Calculated properties

Q: What does RPBE//r²SCAN+rVV10 give for the etch step (*O)2SiF(OH) + HF(g) → (*O)2SiF2 + H2O(g) (HF replacing OH) on a-SiO$_2$, surface OH number density = 4.1 per nm² (starting geometry around one Si atom: Si-F bond of 1.59 Å, Si-O bonds of 1.59, 1.61 and 1.63 Å, in a cell of 1.45 nm²) (remark: r2SCAN+rVV10 missed its lab check on barriers; one patch of a glass that a learned potential made; one site of one small amorphous model; the reference surface relaxed to a lower form; the surface is metastable, as it has a lower form)?
A: The reaction barrier with respect to the adsorbed reactant is 1.00 eV, the transition-state energy relative to the separated reactants is 0.81 eV and the E$_a$,rev (from an intermediate) is 0.85 eV.

Task: estimate the r²SCAN+rVV10 result for wurtzite AlN co-doped with 25% Mg and 25% Hf on the cation sublattice, with the dopants restricted to every other basal plane (Al$_{24}$Mg$_{12}$Hf$_{12}$N$_{48}$ periodic cell, no epitaxial constraint, relaxed lattice).
Answer: V/N$_{cation}$ 24.13 Å³, axial ratio 1.560 and mean wurtzite u value 0.3884

Q: What does optB88-vdW//rev-vdW-DF2 give for the reaction Ru(PF3)* → Ru* + PF3* on Ru(0001) precovered with 5.9 CO per nm² (slab area 1.02 × 10⁻¹⁴ cm² per cell) (remark: the same calculation in rev-vdW-DF2 missed its lab check on clean surfaces' barriers; the clean surface's value is doubtful)?
A: The E$_{TS}$(covered) − E$_{TS}$(clean), both relative to the gas phase is 0.29 eV.

Task: estimate the r²SCAN with semicore states result for an O atom (bonded to 1 In and 3 Zn at 1.88 to 2.15 Å) in amorphous mixed oxide of indium, gallium and zinc in the atomic proportions 1:2:1 (pristine, quenched model 2) (remark: such values missed their lab check; a learned potential made the glass; the sign means little, as η is near 1).
Answer: NQCC C_Q for ¹⁷O -1.75 MHz

Q: What does r²SCAN + T-matrix and Boltzmann transport give for a Be$_{\mathrm{Ga}}$ center in beta-Ga$_2$O$_3$ (space group #12) (tetrahedrally coordinated Ga site, charge state -1, free-carrier scattering neglected, defect concentration 1 × 10²⁰ cm⁻³) (remark: this method missed its lab check on dopants that give free carriers; the defect's scattering is probably a little low; the change in the bonds probably reaches beyond the atoms calculated)?
A: The avg. phonon-defect relaxation rate 1/τ$_{def}$ (f = 1.5 THz) is 0.53 ns⁻¹, the avg. phonon-defect relaxation rate 1/τ$_{def}$ (f = 2 THz) is 2.2 ns⁻¹, the avg. phonon-defect relaxation rate 1/τ$_{def}$ (f = 3 THz) is 8.4 ns⁻¹, the avg. phonon-defect relaxation rate 1/τ$_{def}$ (f = 4 THz) is 39 ns⁻¹ and the avg. phonon-defect relaxation rate 1/τ$_{def}$ (f = 6 THz) is 70 ns⁻¹.

Q: What does r²SCAN+rVV10 give for the etch step (*Si)2(*SiH)SiH + H2O2(g) → (*Si)2SiH(OH) + *SiH(OH) (H2O2 breaking the Si-Si dimer bond) on H-terminated Si(100)-(2×1), one H per dimer atom (periodic surface cell, 1.18 nm² in area) (remark: other bonds change too; the etchant has already bound at the start; the saddle may be that of another motion)?
A: The zero-point correction to the activation barrier (from an intermediate) is -0.05 eV and the ZPE(TS) − ZPE(separated reactants) is -0.04 eV.

Q: What does DFT (r2SCAN) give for an O atom (neighbours In at 2.04 Å (which has 4 O), In at 2.13 Å (5 O), In at 2.18 Å (6 O); 3.41 Å from the defect) at an O vacancy (charge +1; the missing O was bonded to 3 In; nearest metals In at 2.1 Å, In at 2.3 Å, In at 2.5 Å, Ga at 3.2 Å and Zn at 3.6 Å) in low-density a-InGaZnO$_4$ (ρ = 4.75 g/cm³) (remark: a learned potential made the glass; it may ionize in a larger cell; this form is never the stable one in HSE06)?
A: The s-orbital spin population in the atom's PAW sphere is 0.006 electrons and the atomic p spin population (PAW sphere) is 0.020 electrons.

Q: What does PBE0-D3(BJ) give for the gas-phase reaction Mn(iPr-fmd)2 → Mn(iPr-fmd) + iPr-fmd (iPr-fmd: N,N'-diisopropylformamidinato) (remark: not checked against measurements)?
A: The bond dissociation enthalpy at 298 K is 382.4 kJ/mol and the ΔS(298 K, 1 bar) for the reaction is 206 J/(mol K).

Task: estimate the PBEsol ΔSCF on r²SCAN+rVV10 geometries result for bare tetragonal SrTiO3(001), TiO2-ended (remark: its lab check passed, but had no case like this; the real surface's full reconstruction is left out).
Answer: O 1s core-electron binding energy (CEBE) in the slab interior at ~4 Å depth, referred to vacuum and anchored to one measured line 534.33 eV

Q: What does transition-state theory on optB88-vdW//r²SCAN+rVV10 give for the reaction Hf(NMe2)4 → C8H23HfN4* + H* (by C-H scission; Hf(NMe2)4 = tetrakis(dimethylamido)hafnium) at a full inhibitor layer of benzotriazole (bound by benzotriazole → C6H5N3*; 2.0 per nm²), less one molecule per cell, on bare W(110) (1.48 nm² cell, gas at 10 Pa) (remark: not checked against measurements; with estimated vibrations)?
A: The Arrhenius activation energy of the reaction from the adsorbed state at 250 °C is 0.54 eV, the log10 of the first-order rate constant for reaction of the adsorbed species, in s⁻¹, at 250 °C is 7.9, the log10 of the backward rate constant (s⁻¹) at 250 °C is 1.5 and the log10 of the reaction probability at 250 °C is 0.0.

Q: What does transition-state theory on r²SCAN+rVV10 give for one Ne atom in OSG network (SiCOH) of composition Si$_{22}$C$_{22}$O$_{33}$H$_{66}$ with as many CH3 groups as silicon atoms (remark: not checked against measurements; the glass is a bond-switching model; uncertain by an order of magnitude or more; a real film may be far more permeable; in some cells the gas only turns or shifts at the saddle, or what the saddle joins is unconfirmed, or the barrier is only a lower bound for its path, or one of the path's saddles is unconfirmed, so the barrier may be too low)?
A: The log10 of the permeation coefficient in mol/(m·s·Pa) (low-pressure limit, 25 °C, median of 5 cells) is -15.7, the log10 of the permeation coefficient in mol/(m·s·Pa) (low-pressure limit, 200 °C, median of 5 cells) is -14.8 and the log10 of the permeation coefficient in mol/(m·s·Pa) (low-pressure limit, 400 °C, median of 5 cells) is -14.3.

Task: estimate the ωB97X-D3(BJ) result for the transition state of the gas-phase ligand exchange Si(CH3)3(N(CH3)2) + AlCl3 → SiCl(CH3)2(N(CH3)2) + Al(CH3)Cl2 (along the singlet reaction coordinate).
Answer: modulus of the imaginary frequency ω‡ 88 1/cm and total Hirshfeld charge of the reactant 1 fragment 0.42 e

Task: estimate the B2GP-PLYP-D3(BJ)//ωB97X-D3(BJ) result for dissociative ionization of gas-phase InHFCl by electron impact to give InHF⁺ + Cl + 2e⁻ (remark: not checked against measurements).
Answer: thermodynamic threshold energy at 0 K 11.55 eV

Task: estimate the harmonic transition-state theory on r²SCAN+rVV10//rev-vdW-DF2 result for the reaction cyclo[C(CH2CH3)CH2CHCHCHCH]* → PhEt* + H* on Mo(110) (PhEt: ethylbenzene) (remark: the same calculation in rev-vdW-DF2 missed its lab check on barriers).
Answer: log10 of the rate constant of the forward reaction in s⁻¹ at 200 °C 13.0, log10 of the rate constant of the forward reaction in s⁻¹ at 300 °C 13.1, log10 of the rate constant of the forward reaction in s⁻¹ at 400 °C 13.1 and base-10 logarithm of the per-site reverse rate constant in s⁻¹ at 300 °C and unit coverages 3.4

Q: What does DFT (r2SCAN) give for an O atom (bonded to 2 In and 2 Zn; 2.69 Å from the defect) at an O vacancy (charge 0; the missing O was bonded to 4 In; nearest metals In at 1.7 Å, In at 2.2 Å, In at 2.3 Å, In at 2.6 Å and Zn at 3.1 Å) in amorphous In-Zn mixed oxide with a molar In-to-Zn ratio of 1:1 (remark: such values missed their lab check; a learned potential made the glass; includes a lasting rearrangement of the glass; the sign means little, as η is near 1)?
A: The NQCC C_Q for ¹⁷O is -2.58 MHz and the η$_Q$ is 1.

Task: estimate the PBE0-D3(BJ)//ωB97X-D3(BJ) result for gaseous Nb(NtBu)(OH)3 (name: (tert-butylimido)trihydroxoniobium) (remark: not checked against measurements).
Answer: vertical ionisation energy (VIE) 9.08 eV, IE_ad 8.16 eV, adiabatic electron affinity E$_{ea}$ -0.05 eV and vertical electron detachment energy of the anion 1.09 eV

Task: estimate the r²SCAN+rVV10 result for a shorted capacitor of tetragonal (P4mm) KNbO3 (001) between SrO-ended SrRuO3(001) electrodes (17 cation planes thick, ending in NbO2, cubic perovskite SrRuO3 strained to fit the film, abrupt single-domain model, planes counted from the interface that the polarization points away from) (remark: not checked against measurements).
Answer: average atoms-in-molecules (AIM) charge per cation in cation layer 1 2.84 e, average atoms-in-molecules (AIM) charge per cation in cation layer 2 0.83 e, average atoms-in-molecules (AIM) charge per cation in cation layer 3 2.86 e, average atoms-in-molecules (AIM) charge per cation in cation layer 4 0.83 e, average atoms-in-molecules (AIM) charge per cation in cation layer 5 2.86 e and average atoms-in-molecules (AIM) charge per cation in cation layer 6 0.83 e

Q: What does DFT (PBEsol) give for a Ni$_{\mathrm{i}}$ center in wurtzite GaN (ground-state configuration along the migration path) (remark: not checked against measurements)?
A: The relaxation volume in charge state 0 is 12.5 Å³.

Task: estimate the DFT (r2SCAN) result for the Ti$_{\mathrm{Hf}}$–N$_{\mathrm{O}}$ center in baddeleyite-type HfO$_2$ (ground-state configuration in each charge state) (remark: its two charges lie on unlike sites or axes; not checked against measurements).
Answer: (+2/-1) thermodynamic transition level above the valence band edge 1.11 eV, pressure coefficient of ε(+2/-1) − E$_V$ 1 meV/GPa and pressure coefficient of E$_C$ − ε(+2/-1) 4 meV/GPa

Task: estimate the RPBE//rev-vdW-DF2 result for the reaction Si3H8* → SiH3SiH2SiH2* + H* on Si-terminated MnP-type RhSi(011) (axes b < a < c) (remark: it probably has a faster way to split; no saddle, as the path falls straight to the products; the reactant is unbound in this method, so this means little).
Answer: energy barrier of the proposed pathway from the adsorbed reactant 0.07 eV

Q: What does rev-vdW-DF2 give for the band of the O-H stretch of hydrogen-bonded OH bonded to Si (one mode per cell) at the reacting site after the step O-H* + SiMe3(NMe2) → O-SiMe3* + HNMe2 on OH/4H-SiC(0001) (1 ML, Si on-top sites) (computational cell 1.0 nm² in area) (remark: an idealized termination; the product may have lower forms)?
A: The d$_{avg}$ of the bonds involved in the stretching mode is 0.976 Å.

Q: What does PBEsol on HSE06 geometries give for a Fe$_{\mathrm{Ti}}$ center in anatase TiO$_2$ (charge +1, spin 3/2, about D2d symmetry, nucleus: Fe with 6 O at 1.85 to 1.86 Å, part of the defect and with the most spin) (remark: transition-metal guests' couplings missed their lab check; a lower, rearranged state exists; the orbital term is left out, and may be large)?
A: The isotropic component of the ⁵⁷Fe A tensor is -13.6 MHz and the ⁵⁷Fe dipolar hyperfine parameter A$_{dip}$ (A∥ = A$_{iso}$ + 2A_dip) is 0.06 MHz.

Q: What does CCSD(T)//ωB97X-D3(BJ) give for the gas-phase dissociation Ru(dmpd) → Ru + dmpd (dmpd: 2,4-dimethylpentadienyl) (remark: not checked against measurements; some of this molecule's thresholds have a large triples correction; an atom's spin-orbit lowering may be too small)?
A: The bond strength (BDE, 0 K) is 3.25 eV.

Q: What does HISS give for an O vacancy with added F near the interface of amorphous SiO2 on amorphous InGaZnO4 (0.3 Å into the amorphous SiO2 from interface 1) (remark: one site in one model; shallow levels aren't counted)?
A: The lowest-formation-energy charge state across the whole amorphous InGaZnO$_4$ band gap is 1 e.